Simulation summary

CsLaSTe (P1) was studied in hybrid DFT (HSE06), where its D_calc equals 4.680 g/cm³, its average nearest-neighbor distance equals 3.156 angstrom, its cell length a equals 7.852 angstrom, its b lattice parameter equals 7.867 angstrom, its c-axis lattice parameter equals 8.990 angstrom and its average distance from S to its 3 nearest neighbors equals 2.915 angstrom.
Within DFT (LDA), the (010) surface of Co2Hf3Ge4 (C2/m) (6.0 Å film) is found to have a net spin moment of 0.11 μB/atom.
Within DFT (PBEsol), an InTa3(110) slab (P4/mmm) (9.6 Å thick layer) is found to have a vacuum work function of 4.85 eV.
Within MACE-MPA-0+D3(BJ) (machine-learned potential), Hf5N8O4Zr3 (Imm2) is found to have a transverse wave speed c_T in a polycrystalline solid of 2.177 km/s and a Debye temperature from elastic constants of 282.4 K.
A Cu_Pt center in LaPt4Zn (F-43m) (1/16 substitution) was studied in DFT (r2SCAN), where its cell length a equals 7.598 angstrom, its avg. dopant–NN distance (6 neighbors) equals 2.576 angstrom and its volume change per atom equals -0.642 %.
Within MS-PBEl, Hf substituting for Ti (next to 8 Ru) in Ti4MoRu3 (P4/mmm) (1 in 16) is found to have a D(E) averaged from about 0.4 eV below to about 0.4 eV above E_F of 0.550 states/eV per atom.
Within MS0, an AlCuPd2(100) slab (I4/mmm) (8.0 Å thick layer) is found to have a vacuum work function of 4.64 eV.
A neutral N_i center in Cu4Ge4Ta5 (P-1) (26-atom host supercell, chemical potentials taken from the elemental phases) was studied in SevenNet-l3i5 (machine-learned potential), where its ΔE_f equals -2.07 eV.
A neutral V_Ge center in Al2Co2Ge (P-3m1) (supercell of 30 atoms) was studied in DFT (PBEsol), where its mean outward NN displacement Δr around the defect equals -0.032 angstrom and its largest displacement magnitude among host-lattice atoms equals 0.037 angstrom.
Hg2MgSTe3Zn (Pm) was studied in hybrid DFT (HSE06), where its calculated energy gap equals 0.68 eV.
Within DFT (r2SCAN), a neutral V_Ta center (next to 1 Nb, 8 Ru, 4 Ta and 1 Ti) in Nb3Ru6Ta2Ti (I4mm) (24-atom host supercell, chemical potentials taken from the elemental phases) is found to have a ΔE_f of 2.11 eV.
Within sX-LDA, PtSSe3Zr (Pm) is found to have a calculated minimum direct band gap of 0.787 eV.